Simulation summary

Task: estimate the DFT-HSE06 result for ZnFr2F5 (space group P4/mmm) (uniaxially strained by -1% along [110]).
Answer: lowest optical phonon at the zone centre (negative if imaginary) 40.17 cm⁻¹